Simulation summary

* atomic O adsorbed on Cu(100), with half a layer of Cl in fourfold hollows (c(2×2)), surface coverage 0.99 /nm²: r²SCAN+rVV10 shortest bond from adsorbate O to surface Cu 1.94 angstrom